Al(N(CH3)2)2(iPr-amd) adsorbed on Al-terminated Ni2Al3(10-11), iPr-amd: N,N'-diisopropylacetamidinate
functional: detailed balance with unit sticking on optB88-vdW//rev-vdW-DF2
remark: the same calculation in rev-vdW-DF2 missed its lab check on binding energies
log10 of the thermal desorption rate constant k_des in s⁻¹ at 200 °C: -4.1
log10 of the thermal desorption rate constant k_des in s⁻¹ at 300 °C: 0.5
log10 of the thermal desorption rate constant k_des in s⁻¹ at 400 °C: 3.7

Cu(iPr-amd) adsorbed on Al/Cu-terminated η2-CuAl(001) (axes b < c < a), iPr-amd: N,N'-diisopropylacetamidinate
functional: detailed balance with unit sticking on RPBE//rev-vdW-DF2
remark: the same calculation in rev-vdW-DF2 missed its lab check on binding energies
log10 of the thermal desorption rate constant k_des in s⁻¹ at 200 °C: -7.5
log10 of the thermal desorption rate constant k_des in s⁻¹ at 300 °C: -2.8
log10 of the thermal desorption rate constant k_des in s⁻¹ at 400 °C: 0.5